Crystal & Space group & Case & Method & Remark & Result \\
\hline
hexagonal SrCuGe (strontium copper germanide) & P6$_3$/mmc & (11-20) biaxial strain, ε$_∥$ = +1.6%, ε$_⊥$ = 0 & DFT (r2SCAN) & - & average nearest-neighbor distance 2.741 angstrom; shortest Ge–X distance (X in the first shell) 2.421 angstrom; longest Ge–X distance (X = first-shell neighbor) 2.431 angstrom \\
rhombohedral Sr$_3$Ca$_3$SnS$_8$ (strontium calcium tin sulfide) & R-3m & -3% axial strain in the [11-20] direction & DFT (r2SCAN) & - & strain energy E$_s$ 5.604 meV/atom; longitudinal stress in uniaxial tension (+) or compression (−) -2.291 GPa \\
monoclinic ordered In$_{1.5}$Al$_{0.5}$S$_3$ & Cm & - & r²SCAN+D3(BJ) & without LO-TO splitting & highest phonon wavenumber at q = 0 (without LO–TO splitting) 545 1/cm \\
tetragonal BeMg$_3$N$_2$O & P4/mmm & - & PBEsol on HSE06 bands with spin–orbit coupling & - & isotropic average of the electron mobility at T = 300 K 361.3 cm²/(V s); electron mobility in the ab plane at 300 K 397.4 cm²/(V s); μ$_n$ (∥ c, T = 300 K) 289.0 cm²/(V s) \\
BaNbSbO6 & Cm & - & HISS & - & calculated electronic band gap 5.59 eV \\
orthorhombic Ca$_2$Au$_3$Si (calcium gold silicide) & Pmm2 & - & PET-OMAD-S (machine-learned potential) & - & average volume per atom 21.0 Å³/atom \\
tetragonal RbAgSe (rubidium silver selenide) & P4/nmm & - & PET-MAD-S 1.6 (machine-learned potential) & - & Hill shear modulus 12.95 GPa; Young's modulus E in the Hill approximation 33.57 GPa; single-crystal elastic constant C11 49.50 GPa; single-crystal elastic constant C12 11.86 GPa; single-crystal elastic constant C13 20.83 GPa; single-crystal elastic constant C33 40.48 GPa \\
GaAlTe2 & P-6m2 & - & r²SCAN+D3(BJ) & - & calculated electronic band gap 0.86 eV \\
monoclinic hafnium trisulphide (HfS$_3$) & P2$_1$/m & +4.5% axial strain in the [010] direction & DFT (LDA) & - & strain energy E$_s$ 17.32 meV/atom; longitudinal stress in uniaxial tension (+) or compression (−) 6.326 GPa \\
Cd2SeTe & I-42d & - & PET-OMAD-S (machine-learned potential) & - & Hill shear modulus 13.41 GPa; Young's modulus E in the Hill approximation 36.60 GPa; single-crystal elastic constant C11 55.16 GPa; single-crystal elastic constant C12 39.93 GPa; single-crystal elastic constant C13 40.30 GPa; single-crystal elastic constant C33 55.41 GPa \\
BaMgSe2 & Cmcm & - & hybrid DFT (HSE06) & - & calculated electronic band gap 2.81 eV \\
Sr7MgSi4 & P-43m & - & DFT (r2SCAN) & - & formation enthalpy -0.38 eV per atom \\